Simulation summary

orthorhombic I3K4O2Rb3 (Immm)
functional: r2SCAN+rVV10
m*_h,b: 0.54 m_e
hole effective mass along the a axis: 9.5 m_e

tetragonal BrCl14P3 (I4/m)
functional: r2SCAN+rVV10
hole effective mass m_h* in the (001) plane: 14 m_e
m_h* along c: 12 m_e

triclinic Ca2HK2NaO20Si7Ti (P-1)
functional: r2SCAN
hole effective mass along the a axis: 8.6 m_e

KHg2RuCl8 (P-1)
functional: r2SCAN+rVV10
hole effective mass at 2° from the a* axis: 1.9 m_e
m_h at 9° to [001]: 30 m_e

Sr4AsS2Cl (I4/mmm)
functional: r2SCAN+rVV10
hole effective mass m_h* in the (001) plane: 0.47 m_e
m_h* along c: 1.1 m_e

Sn5O2(PO4)2 (P-1)
functional: r2SCAN
hole mass 12° off the a-axis: 0.81 m_e
hole effective mass at 15° from the normal to the ac plane: 4.3 m_e
m_h at 11° to [001]: 6.0 m_e

orthorhombic MnO4Sb (Cmmm)
functional: r2SCAN+U+rVV10
m*_h,b: 1.9 m_e
hole effective mass along the a axis: 5.9 m_e
m_h* along c: 8.3 m_e

BaCuMgF7 (P21/c)
functional: r2SCAN
hole mass 3° off the a-axis: 3.9 m_e

chalcopyrite AlCuS2 (I-42d)
functional: r2SCAN
hole effective mass m_h* in the (001) plane: 1.9 m_e
m_h* along c: 1.1 m_e
expt.: hole mass 1.1 m_e (single crystal, heavy holes, topmost valence band V1, from exciton translation mass 1.0-1.3, exciton reflectivity analysis)

orthorhombic N3RuSr3 (Cmcm)
functional: r2SCAN
m_h* along c: 0.59 m_e
m*_h,b: 2.4 m_e
hole effective mass along the a axis: 12 m_e

Na2HfWO6 (R-3)
functional: r2SCAN
hole effective mass m_h* in the (001) plane: 4.5 m_e
m_h* along c: 4.2 m_e

monoclinic H6InIr (C2)
functional: r2SCAN+rVV10
hole mass 4° off the a-axis: 0.28 m_e
m*_h,b: 0.92 m_e
hole mass 4° off the ab-plane normal: 1.6 m_e

KCdGeBr5 (C2/c)
functional: r2SCAN+rVV10
m_h at 2° to [001]: 0.34 m_e
m*_h,b: 6.0 m_e
hole effective mass at 2° from the a* axis: 14 m_e

triclinic C26H32CaN2O14P2 (P-1)
functional: r2SCAN+rVV10
hole effective mass along the a axis: 2.4 m_e

rhombohedral C2HgNa2O6 (R-3)
functional: r2SCAN
hole effective mass m_h* in the (001) plane: 3.2 m_e
m_h* along c: 8.7 m_e

tetragonal CaCdF8NaY (I-4m2)
functional: r2SCAN
hole effective mass m_h* in the (001) plane: 2.6 m_e
m_h* along c: 15 m_e

C20H5F5 (P-1)
functional: r2SCAN+rVV10
hole mass 18° off [1−10]: 11 m_e
hole effective mass at 25° from the a* axis: 24 m_e

tetragonal Gd2N7P3 (P-421m)
functional: r2SCAN
hole effective mass m_h* in the (001) plane: 1.9 m_e
m_h* along c: 1.1 m_e

monoclinic FeK2Np3O12 (C2/m)
functional: r2SCAN
m*_h,b: 24 m_e

monoclinic BrCl5Cs6 (C2/m)
functional: r2SCAN+rVV10
hole effective mass along [10−1]: 2.0 m_e

K2Cr3O10 (P21/c)
functional: r2SCAN
hole mass 7° off the ab-plane normal: 16 m_e

rhombohedral Ca7Cl12Se (R-3)
functional: r2SCAN+rVV10
hole effective mass m_h* in the (001) plane: 3.6 m_e
m_h* along c: 9.7 m_e

monoclinic F8Ni2Pt (C2/m)
functional: r2SCAN+U
hole effective mass m_h* normal to the (001) plane: 9.3 m_e
m*_h,b: 10 m_e
hole effective mass along the a axis: 21 m_e

rhombohedral Cl6Cs2EuRb (R-3m)
functional: r2SCAN+rVV10
hole effective mass m_h* in the (001) plane: 3.3 m_e
m_h* along c: 16 m_e